Simulation summary

At the HSE06 level, a neutral Se vacancy in a sheet of PtSe2Br2 (20-atom cell) (remark: doubtful) shows an E_vac − E_CBM of 6.09 eV.
According to HSE06, a Hg3Cd2STe4(010) slab in Cm, #8 (film 9.0 angstroms in thickness) has an E_vac − E_CBM of 3.99 eV.
According to HSE06, an In2Cs2As2O(010) slab in C2/m, #12 (film 6.5 angstroms in thickness) has an E_vac − E_CBM of 2.69 eV.
At the HSE06 level, a Bi3Au3Ba(0001) slab in P6_3/m, #176 (film 7.2 angstroms in thickness) shows an E_vac − E_CBM of 3.64 eV.
At the r²SCAN level, a sheet of TeSe2 shows an E_vac − E_CBM of 5.12 eV.
According to optPBE-vdW, the (100) surface of aluminum antimonide (AlSb) in P4_2/mnm, #136 (film 11.2 angstroms in thickness) has an E_vac − E_CBM of 4.78 eV. Experiment gives AlSb (zincblende, F-43m) an electron affinity of 3.6 eV (300 K).
At the GGA-PBEsol level, the (100) surface of GdZnAsO in P4/nmm (7.9 Å film) shows an E_vac − E_CBM of 3.01 eV.
According to r2SCAN+SOC, a 2D sheet of Bi2Sb2Ga2Te9 in C2/m, #12 (1-layer-thick film) has an E_vac − E_CBM of 4.56 eV.
At the HSEsol+SOC level, an orthorhombic TlO4Cl(001) slab (film 7.5 angstroms in thickness) shows an E_vac − E_CBM of 2.56 eV.
At the rVV10 level, a 2D sheet of Tl2O2ClBr in Pmm2, #25 (3 ML) (remark: doubtful) shows an E_vac − E_CBM of 7.53 eV.
According to LDA, a TlBeBr3(001) slab in C2/m, #12 (film 5.4 angstroms in thickness) has an E_vac − E_CBM of 3.11 eV.
At the HSE06 level, an AlInAsSb(100) slab in Pmn2_1, #31 (film 19.5 angstroms in thickness) shows an E_vac − E_CBM of 3.73 eV.
According to mBEEF, the (010) surface of GeSi5 in P21/m (5.8 Å film, hydrogen-capped) has an E_vac − E_CBM of 3.37 eV.
According to LDA, a 2D sheet of PbLa2I2 in P-3m1, #164 (2 ML) has an E_vac − E_CBM of 4.57 eV.
At the BLYP level, an AuCs2Br7(100) slab in I4/mmm, #139 (film 15.9 angstroms in thickness) shows an E_vac − E_CBM of 4.69 eV.
At the HSE06 level, a TaCsSBr4(100) slab in C2, #5 (film 16.9 angstroms in thickness) shows an E_vac − E_CBM of 4.29 eV.
According to HSE06, a Si4CGe3(100) slab in I-42m, #121 (film 10.5 angstroms in thickness) has an E_vac − E_CBM of 4.53 eV.
At the HISS level, a ZnBe3O4(100) slab in I-42m, #121 (film 10.0 angstroms in thickness) shows an E_vac − E_CBM of 5.64 eV.
According to v2-sregTM, a sheet of BSe in Fmm2 (1 layer) has an E_vac − E_CBM of 2.98 eV.
According to LDA, a sheet of CaTlBr3 in P21/m (2 layers) has an E_vac − E_CBM of 3.01 eV.
According to HISS, the (001) surface of lisiguangite (BiPtCuS3) (film 12.5 angstroms in thickness) has an E_vac − E_CBM of 4.04 eV.
According to GGA-PBEsol, a LaCsTe2(11-20) slab in R3m, #160 (film 4.7 angstroms in thickness) has an E_vac − E_CBM of 2.47 eV.
According to r²SCAN, a BeCs4P2(11-20) slab in R-3m, #166 (film 14.9 angstroms in thickness) has an E_vac − E_CBM of 1.33 eV.
According to r²SCAN, a Pb5SSe2Te2(010) slab in Immm, #71 (film 9.3 angstroms in thickness) has an E_vac − E_CBM of 3.72 eV.